DFT results

formula & symmetry & case & theory & remark & net magnetization [μ_B/atom] \\
\hline
CoNi2Si2 & I4/mmm & on the lattice of WNi2Si2 & r2SCAN & - & 0.4 \\
tetragonal MnRu5Ga4 & P4/mmm & - & BEEF-vdW & - & 0.2 \\
monoclinic Ta2CrFeRu2 & C2/m & uniaxial [100] strain of +1.5% & r2SCAN & doubtful & 0.2 \\
tetragonal Mn5ZnGa4 & P4/mmm & - & SOGGA11 & - & 1.2 \\
trigonal VSnPtS6 & P3m1 & - & rev-vdW-DF2 & - & 0.1 \\
CrAl & Fd-3m & +3% biaxial strain in the (110) plane, other dimensions held & rMS-RPBEl & - & 0.0 \\
cubic Pd2CoSn & F-43m & - & SCAN & - & 0.5 \\
tetragonal CaNiO & P42/mmc & at the lattice parameters of CaNiN & PBEsol & - & 0.0 \\
tetragonal Pt4NiCu3 & P4/mmm & uniaxial [100] strain of +3% & HSE06 & - & 0.2 \\
stannite-type CuMn2InSe4 & I-42m & +0.5% uniaxial strain along [110] & r2SCAN+rVV10 & - & 0.0 \\
rhombohedral Co3Pt2Ni3 & R-3m & - & r2SCAN+rVV10 & - & 1.1 \\
cubic trimanganese silicide & Pm-3n & at a pressure of 2 GPa & LDA & - & 0.3 \\
cubic MnIrCoSn & F-43m & - & SOGGA11 & - & 1.3 \\
ReAu3Cu & C2/c & on the lattice of MnAu3Cu & r2SCAN & - & 0.5 \\
orthorhombic ScPtCoCu & Pmmm & - & r2SCAN & - & 0.2 \\
tetragonal WCoNi2Al4 & P4/mmm & - & r2SCAN+SOC & - & 0.2 \\